Computed values

CuPt₃Rh₂ (P4/mmm, tetragonal) / r2SCAN meta-GGA / C11: 400 GPa / C12: 155 GPa / C13: 196 GPa / C33: 311 GPa / C44: 121 GPa / C66: 83.5 GPa
IrPd5 (Cmmm) / r2SCAN meta-GGA / C44: 93.4 GPa / C55: 94.3 GPa / C66: 89.1 GPa